compound	symmetry	system	lab value	method	remark	result
ordered Cd0.2Hg0.4Zn0.4Se (100) surface	Imm2, #44	8.3 Å thick film	-	HISS	-	calculated minimum direct band gap 1.991 eV
Rh8Pt	-	(110) film, around 11 Å thick, {100} surface in the parent cubic setting, substitutional Ir on the outermost Rh sites	-	hybrid DFT (HSE06)	-	mean density of states in a window of roughly ±0.2 eV centred on E_F 0.931 states/eV per atom
pentaniobium trisilicide	Fmmm, #69	substitutional Ti on the Nb site (11-fold site), 1 out of 20	-	r2SCAN+SOC	doubtful: it includes the strain energy of another functional's geometry	substitutional energy -0.25 eV
Rb2LaOsO6	Fm-3m	Ba substituting for La, 1 in 4	-	BEEF-vdW	-	mean density of states in a window of roughly ±0.4 eV centred on E_F 0.470 states/eV per atom
infinite-layer CaCuO2	-	substitutional Zr on the Ca site, 1 out of 8	-	vdW-DF-cx	-	mean density of states in a window of roughly ±0.4 eV centred on E_F 0.160 states/eV per atom
Ru2Rh2Co5Pt	C2/m, #12	-	-	DFT (PBEsol)	-	ΔE_f 0.11 eV per atom
Nb2W5C7	P-6m2, #187	substitutional N on the C site (site 2 of 4), with 14.3% nitrogen	-	DFT (r2SCAN)	-	unit-cell parameter a 2.938 Å; unit-cell parameter c 19.98 Å; mean dopant-site bond length (CN = 6) 2.216 Å; volume change per atom -0.497 %
ordered Cd0.5Zn0.5Te	R3m, #160	substitutional Al on the Zn site, 1 out of 7	-	PET-OMat-S (machine-learned potential)	-	substitutional energy 0.49 eV
CaTlSCl	R3m	sheet, 1 layer	-	DFT-LDA	doubtful: it includes the strain energy of another functional's geometry	ΔE_f -1.62 eV per atom
Sc3RhAl3Si2	P-62m	Zn substituting for Al, 1 in 9	-	hybrid DFT (HSE06)	-	mean density of states in a window of roughly ±0.4 eV centred on E_F 0.232 states/eV per atom
Zr3Co2Cu3	P-62m, #189	-	-	DFT (r2SCAN)	-	mean density of states in a window of roughly ±0.2 eV centred on E_F 0.909 states/eV per atom
Sc4CdGa11	Amm2, #38	close dopant pair	-	HSEsol	doubtful: it includes the strain energy of another functional's geometry	pair interaction energy (negative = attractive) -0.005 eV
lead hexafluorozirconate (110) surface	Cmme, #67	15.6 Å thick film	-	vdW-DF-C09	-	E_vac − E_CBM 3.29 eV
FeCo2Ni2 (11-20) surface	R3m, #160	7.4 Å thick film	-	DFT-LDA	-	magnetic moment 1.49 Bohr magnetons per atom
ordered Cs0.5K0.5MgAs	P4mm, #99	-	-	hybrid DFT (HSE06)	-	unit-cell parameter a 4.588 Å; unit-cell parameter c 8.482 Å; density 3.445 g/cc; avg. NN distance r_NN 2.998 Å; mean bond length at the As site for 4-fold coordination 2.726 Å
Al3PAs2	P6_3mc, #186	-	-	MACE-MPA-0 (machine-learned potential)	without LO-TO splitting	highest phonon wavenumber at q = 0 (without LO–TO splitting) 395 cm^-1
La3Rh4Ga2	C2/m	(010) surface, 4.2 Å film	-	DFT (r2SCAN)	-	electron work function 3.22 eV
YScAgCu	P4mm, #99	-	-	r2SCAN+SOC	-	mean density of states in a window of roughly ±0.2 eV centred on E_F 0.638 states/eV per atom; average v_F 4.231 10⁵ m/s
Hf6In2N	Fm-3m, #225	-	-	PET-OMat-S (machine-learned potential)	-	Hill shear modulus 39.03 GPa; Young's modulus (Voigt–Reuss–Hill average) 106.0 GPa; C11 151.6 GPa; C12 110.9 GPa; C44 60.22 GPa; ν_H 0.358
LaPdSn	Pnma	(001) surface, 15.8 Å film	-	MS-PBEl	-	electron work function 2.89 eV
Ba4Ti3O10	Fmm2	Hf substituting for Ti (site 1 of 2), 1 in 6	-	r2SCAN+D3(BJ)-ATM	-	substitutional energy -1.10 eV
CaYRh4Ge4	P4/mmm, #123	substitutional Zr on the Y site, 1 out of 4	-	SG4	-	mean density of states in a window of roughly ±0.4 eV centred on E_F 0.432 states/eV per atom
SrIrCuZn	R3m, #160	neutral antisite Cu on the Zn sublattice, 32-atom supercell, referenced to the pure elements	-	DFT (PBEsol)	-	defect formation enthalpy ΔH_f 0.61 eV
Ni3In	P63/mmc	-	-	DFT (r2SCAN)	doubtful: two programs disagree under PBEsol	R at 589 nm 63.41 %; extinction coefficient κ (λ = 589 nm) 3.714
ReO3-type tungsten trioxide	-	-	WO3 (phase not stated): band gap 2.8 eV (indirect, approximate)	hybrid DFT (HSE06)	-	calculated largest energy gap near the Fermi level 1.622 eV; calculated energy separation between the highest filled and lowest empty states 1.622 eV
Ca5ZnIn4	-	(110) film, thickness ≈ 8 Å	-	hybrid DFT (HSE06)	-	calculated band-gap energy 0.00 eV
Rb2CuAuCl2Br4	I4/mmm	(100) surface, 7.4 Å film	-	HISS	doubtful: it includes the strain energy of another functional's geometry	surface formation energy 0.10 J m-2
Ta4VGe3	C2/c, #15	neutral Ge vacancy (next to 2 Ge and 8 Ta), 32-atom simulation cell	-	HSE12	-	mean density of states in a window of roughly ±0.4 eV centred on E_F 0.353 states/eV per atom
CsBr3	Pnma	-	-	PBEsol+D3(BJ)	-	calculated largest energy gap near the Fermi level 2.337 eV; calculated energy separation between the highest filled and lowest empty states 2.337 eV
CaPt2B2C	I4/mmm, #139	neutral antisite Pt on the B sublattice, 30-atom simulation cell	-	DFT (r2SCAN)	-	mean outward relaxation of the nearest neighbours around the defect 0.679 Å; maximum displacement of a host atom from its unrelaxed position 0.679 Å
Y3ScO6	R-3, #148	-	-	DSH	-	calculated largest energy gap near the Fermi level 7.380 eV; calculated energy separation between the highest filled and lowest empty states 7.380 eV
scandium vanadate (010) surface	P2/c, #13	15.6 Å thick film	-	hybrid DFT (HSE06)	-	E_vac − E_CBM 4.75 eV